Bis(ethylcyclopentadienyl)ruthenium adsorbed on a full inhibitor layer of 3-hexyne (bound by hexyne + H* → C6H11*; 2.5 per nm²), less one molecule per cell, on amorphous HfO2 with 6.7×10¹⁴ OH/cm² (1.19 nm² cell) was studied in transition-state theory on rev-vdW-DF2//r2SCAN+rVV10 (remark: not checked against measurements; crowded by its periodic images; one patch of a glass that a learned potential made; with estimated vibrations), where its Arrhenius activation energy Ea,des for desorption of the intact molecule, T = 250 °C equals 0.75 eV, its log10(k_des/s⁻¹) for molecular desorption at 150 °C equals 9.3, its log10(k_des/s⁻¹) for molecular desorption at 250 °C equals 11.0 and its log10(k_des/s⁻¹) for molecular desorption at 350 °C equals 12.2.
Bis(ethylbenzene)molybdenum adsorbed on a full inhibitor layer of aniline (bound by aniline → C6H6N* + ½ H2; 4.5 per nm²) on bare TiN(100) (1.78 nm² cell) was studied in transition-state theory on r2SCAN+rVV10 (remark: not checked against measurements; a structure isn't fully relaxed; with estimated vibrations), where its Arrhenius activation energy Ea,des for desorption of the intact molecule, T = 250 °C equals 0.58 eV, its log10 of the frequency factor for molecular desorption in s⁻¹ at 250 °C equals 18.4, its log10(k_des/s⁻¹) for molecular desorption at 150 °C equals 11.5 and its log10(k_des/s⁻¹) for molecular desorption at 250 °C equals 12.9.
Butanal adsorbed on bare Ru(0001) (1.01 nm² cell) was studied in transition-state theory on r2SCAN+rVV10, where its Arrhenius activation energy Ea,des for desorption of the intact molecule, T = 250 °C equals 1.67 eV, its log10 of the frequency factor for molecular desorption in s⁻¹ at 250 °C equals 18.3, its log10(k_des/s⁻¹) for molecular desorption at 150 °C equals -1.5, its log10(k_des/s⁻¹) for molecular desorption at 250 °C equals 2.3, its log10(k_des/s⁻¹) for molecular desorption at 350 °C equals 4.8 and its log10(k_des/s⁻¹) for molecular desorption at 450 °C equals 6.7.
Tetrakis(dimethylamido)hafnium adsorbed on a full inhibitor layer of aniline (bound by aniline → C6H6N* + ½ H2; 2.6 per nm²) on clean Mo(110) (1.54 nm² cell) was studied in transition-state theory on optB88-vdW//r2SCAN+rVV10 (remark: not checked against measurements; with estimated vibrations), where its Arrhenius activation energy Ea,des for desorption of the intact molecule, T = 250 °C equals 0.92 eV, its log10(k_des/s⁻¹) for molecular desorption at 150 °C equals 8.1, its log10(k_des/s⁻¹) for molecular desorption at 250 °C equals 10.2 and its log10(k_des/s⁻¹) for molecular desorption at 350 °C equals 11.6.
Within transition-state theory on ωB97M-V//r2SCAN+rVV10, tetrakis(ethylmethylamido)hafnium adsorbed on amorphous SiO2 with 4.1×10¹⁴ OH/cm² (1.45 nm² cell) (remark: not checked against measurements; one patch of a glass that a learned potential made; the slab has a lower form) is found to have an Arrhenius activation energy Ea,des for desorption of the intact molecule, T = 250 °C of 1.29 eV, a log10(k_des/s⁻¹) for molecular desorption at 150 °C of 6.5, a log10(k_des/s⁻¹) for molecular desorption at 250 °C of 9.5, a log10(k_des/s⁻¹) for molecular desorption at 350 °C of 11.5 and a log10(k_des/s⁻¹) for molecular desorption at 450 °C of 12.9.
(cyclopentadienyl)tris(dimethylamido)hafnium adsorbed on a full inhibitor layer of CF3COOH (bound by CF3COOH + NH2* → C2O2F3* + NH3; 3.4 per nm²) on amorphous Si3N4 with 4.3 NH2 and 4.3 NH per nm² (1.16 nm² cell) was studied in transition-state theory on ωB97M-V//r2SCAN+rVV10 (remark: not checked against measurements; one patch of a glass that a learned potential made; the slab has a lower form; with estimated vibrations), where its Arrhenius activation energy Ea,des for desorption of the intact molecule, T = 250 °C equals 0.79 eV, its log10(k_des/s⁻¹) for molecular desorption at 150 °C equals 9.7, its log10(k_des/s⁻¹) for molecular desorption at 250 °C equals 11.5 and its log10(k_des/s⁻¹) for molecular desorption at 350 °C equals 12.7.
Bis(cyclopentadienyl)dihydridomolybdenum adsorbed on a full inhibitor layer of bis(dimethylamino)dimethylsilane (bound by SiMe2(NMe2)2 + H* → SiC4H12N* + C2H7N; 1.8 per nm²), less one molecule per cell, on amorphous Al2O3 with 7.2×10¹⁴ OH/cm² (1.11 nm² cell) was studied in transition-state theory on r2SCAN+rVV10 (remark: not checked against measurements; one patch of a glass that a learned potential made; the slab has a lower form; with estimated vibrations), where its Arrhenius activation energy Ea,des for desorption of the intact molecule, T = 250 °C equals 1.00 eV, its log10 of the frequency factor for molecular desorption in s⁻¹ at 250 °C equals 17.0, its log10(k_des/s⁻¹) for molecular desorption at 150 °C equals 5.1, its log10(k_des/s⁻¹) for molecular desorption at 250 °C equals 7.4 and its log10(k_des/s⁻¹) for molecular desorption at 350 °C equals 8.9.
Within transition-state theory on r2SCAN+rVV10, RuO4 adsorbed on a full inhibitor layer of 2,2,6,6-tetramethyl-3,5-heptanedione (enol) (bound by Hthd → C11H19O2* + ½ H2; 1.3 per nm²) on bare Cu(111) (1.48 nm² cell) (remark: not checked against measurements; the inhibitors move aside, over an unknown barrier; with estimated vibrations) is found to have an Arrhenius activation energy Ea,des for desorption of the intact molecule, T = 250 °C of 4.09 eV, a log10 of the frequency factor for molecular desorption in s⁻¹ at 250 °C of 17.0, a log10(k_des/s⁻¹) for molecular desorption at 150 °C of -31.7, a log10(k_des/s⁻¹) for molecular desorption at 250 °C of -22.3 and a log10(k_des/s⁻¹) for molecular desorption at 350 °C of -16.0.
Tetrakis(ethylmethylamido)hafnium adsorbed on a full inhibitor layer of acetylacetone (enol) (bound by Hacac → C5H7O2* + ½ H2; 2.7 per nm²), less one molecule per cell, on bare W(110) (1.48 nm² cell) was studied in transition-state theory on optB88-vdW//r2SCAN+rVV10 (remark: not checked against measurements; with estimated vibrations), where its Arrhenius activation energy Ea,des for desorption of the intact molecule, T = 250 °C equals 1.12 eV, its log10(k_des/s⁻¹) for molecular desorption at 150 °C equals 7.1, its log10(k_des/s⁻¹) for molecular desorption at 250 °C equals 9.7 and its log10(k_des/s⁻¹) for molecular desorption at 350 °C equals 11.4.
Butanethiol adsorbed on Si(100)(2×1) saturated with one NH2/H pair per dimer (all NH2 on one side of the row) (1.18 nm² cell) was studied in transition-state theory on optB88-vdW//r2SCAN+rVV10 (remark: not checked against measurements), where its Arrhenius activation energy Ea,des for desorption of the intact molecule, T = 250 °C equals 0.55 eV, its log10(k_des/s⁻¹) for molecular desorption at 150 °C equals 10.0, its log10(k_des/s⁻¹) for molecular desorption at 250 °C equals 11.2, its log10(k_des/s⁻¹) for molecular desorption at 350 °C equals 12.1 and its log10(k_des/s⁻¹) for molecular desorption at 450 °C equals 12.6.
Tetrakis(dimethylamido)molybdenum adsorbed on Cu2O(100) with 5.6 bridging OH per 100 Å² (model for the native oxide on copper) (1.43 nm² cell) was studied in transition-state theory on optB88-vdW//r2SCAN+rVV10 (remark: not checked against measurements), where its Arrhenius activation energy Ea,des for desorption of the intact molecule, T = 250 °C equals 1.08 eV, its log10(k_des/s⁻¹) for molecular desorption at 150 °C equals 5.2, its log10(k_des/s⁻¹) for molecular desorption at 250 °C equals 7.7, its log10(k_des/s⁻¹) for molecular desorption at 350 °C equals 9.4 and its log10(k_des/s⁻¹) for molecular desorption at 450 °C equals 10.6.
Within transition-state theory on ωB97M-V//r2SCAN+rVV10, MoF6 adsorbed on AlN(0001) with three NH2 and one NH3 per four surface Al atoms (1.00 nm² cell) (remark: not checked against measurements; includes a surface proton's move; the polar slab has an unscreened field) is found to have an Arrhenius activation energy Ea,des for desorption of the intact molecule, T = 250 °C of 1.38 eV, a log10(k_des/s⁻¹) for molecular desorption at 150 °C of 2.9, a log10(k_des/s⁻¹) for molecular desorption at 250 °C of 6.0, a log10(k_des/s⁻¹) for molecular desorption at 350 °C of 8.2 and a log10(k_des/s⁻¹) for molecular desorption at 450 °C of 9.7.
Tricarbonyl(trimethylenemethane)ruthenium adsorbed on a full inhibitor layer of butanethiol (bound by BuSH + OH* → C4H9S* + H2O; 3.0 per nm²) on hydroxylated m-ZrO2(-111) with 4.5 bridging OH/nm² (1.33 nm² cell) was studied in transition-state theory on optB88-vdW//r2SCAN+rVV10 (remark: not checked against measurements; with estimated vibrations), where its Arrhenius activation energy Ea,des for desorption of the intact molecule, T = 250 °C equals 0.84 eV, its log10(k_des/s⁻¹) for molecular desorption at 150 °C equals 7.6, its log10(k_des/s⁻¹) for molecular desorption at 250 °C equals 9.5 and its log10(k_des/s⁻¹) for molecular desorption at 350 °C equals 10.8.
Within transition-state theory on optB88-vdW//r2SCAN+rVV10, MoCl5 adsorbed on a full inhibitor layer of butylphosphonic acid (bound by BuPO3H2 → PC4H10O3* + H*; 3.8 per nm²) on clean C54-TiSi2(001) (1.57 nm² cell) (remark: not checked against measurements; each molecule is taken to wait as the bound ion; the adsorbed precursor is ionized, so this holds only at about one per cell; the slab has a lower form; with estimated vibrations) is found to have an Arrhenius activation energy Ea,des for desorption of the intact molecule, T = 400 °C of 1.86 eV, a log10(k_des/s⁻¹) for molecular desorption at 250 °C of -1.1, a log10(k_des/s⁻¹) for molecular desorption at 400 °C of 2.9 and a log10(k_des/s⁻¹) for molecular desorption at 550 °C of 5.5.
Bis(acetylacetonato)dicarbonylruthenium adsorbed on amorphous Ta2O5 with 4.7×10¹⁴ OH/cm² (1.27 nm² cell) was studied in transition-state theory on rev-vdW-DF2//r2SCAN+rVV10 (remark: not checked against measurements; crowded by its periodic images; one patch of a glass that a learned potential made; the slab has a lower form), where its Arrhenius activation energy Ea,des for desorption of the intact molecule, T = 250 °C equals 1.40 eV, its log10(k_des/s⁻¹) for molecular desorption at 150 °C equals 4.6, its log10(k_des/s⁻¹) for molecular desorption at 250 °C equals 7.8, its log10(k_des/s⁻¹) for molecular desorption at 350 °C equals 10.0 and its log10(k_des/s⁻¹) for molecular desorption at 450 °C equals 11.5.